Calculated properties

single Cu adatom at an A step (with a square microfacet) of Pt(111) by DFT (PBEsol) -> energy at the step's foot relative to the terrace -0.850 eV